Calculated properties

r²SCAN run on Si6CN7 in Pm, middle pair finished: net spin magnetization integrated over the cell = 2 μ_B, largest local spin magnetic moment μ_spin = 0.397 μ_B
PBE run on B2 cobalt aluminide in Pm-3m, V_Co^0, 32-site supercell finished: average DOS within approximately ±0.4 eV of the Fermi level = 0.463 states/eV per atom, electron spin polarization in an energy window around EF = 2.03 %, largest local spin magnetic moment μ_spin = 0.114 μ_B
PBE+D3 run on CsRb3H4 in Pm-3m finished: relative permittivity εr (electronic contribution, averaged over directions) = 2.895
r²SCAN+D3(BJ) run on Hf2Sn2S3TeSe4 in Pm finished: E_form = -0.97 eV/atom